1. Mn3Si [Fm-3m], (110) surface, 6.0 Å film: r²SCAN density of states within about 0.2 eV of the Fermi level 0.896 states/eV per atom, spin polarisation near the Fermi level -7.91 %, largest spin moment on one atom 3.080 μB
2. Zr2Ir [#140], (101)-oriented surface, 4.3 Å film: r²SCAN density of states within about 0.2 eV of the Fermi level 1.135 states/eV per atom